Computed values

| compound | case | theory | remark | ratio of free-carrier concentration in the host bands to dopant concentration |
|---|---|---|---|---|
| GaAs (F-43m) with a substitutional scandium concentration of 1.4×10²¹ cm⁻³ (6.25% of the gallium sublattice) | neutral dopants in a periodic supercell, undoped r2SCAN lattice parameters, without SOC | r²SCAN | not checked against measurements | 0.00 |
| GaAs (space group F-43m) doped with 6.9×10²⁰ cm⁻³ Sb occupying 3.12% of the As sublattice | neutral dopants in a periodic supercell, undoped r2SCAN lattice parameters, without SOC | TASK on r2SCAN geometries | not checked against measurements | 0.00 |
| InP (space group F-43m) doped with 6.1×10²⁰ cm⁻³ N occupying 3.12% of the P sublattice | periodic dopant array, charge state q = 0, cell fixed to the undoped r2SCAN+rVV10 lattice, no SOC | LAK on r2SCAN geometries | not checked against measurements | 0.00 |
| MgZnO2 (Pmc21) with 12.5% of the Mg sites occupied by Hf (2.6×10²¹ cm⁻³) | ordered alloy, charge-neutral dopants repeated periodically, cell at the pristine-host r2SCAN lattice, dopant site symmetry m (Cs), spin-orbit omitted | LAK on r2SCAN geometries | not checked against measurements; the host is distorted throughout the cell; one dopant per cell can't show mixed charge states | 0.00 |
| P6₃mc phase of GaN with 1.39% of its gallium atoms replaced by aluminum (6.1×10²⁰ cm⁻³) | neutral dopants in a periodic supercell, undoped r2SCAN lattice parameters, without SOC | TASK on r2SCAN geometries | not checked against measurements | 0.00 |
| InP (F-43m) with C on 1.56% of the In sites (3.1×10²⁰ cm⁻³) | periodic array of neutral dopants, at the undoped r2SCAN+rVV10 lattice, site symmetry 3m, no spin-orbit coupling | r²SCAN | not checked against measurements; another form is close in energy, and other methods may prefer it; one dopant per cell can't show mixed charge states | 0.00 |
| P63mc phase of GaN incorporating 1.2×10²¹ Y atoms per cm³ in place of 2.78% of its Ga atoms | neutral dopants in a periodic supercell, undoped r2SCAN lattice parameters, without SOC | LAK on r2SCAN geometries | not checked against measurements | 0.00 |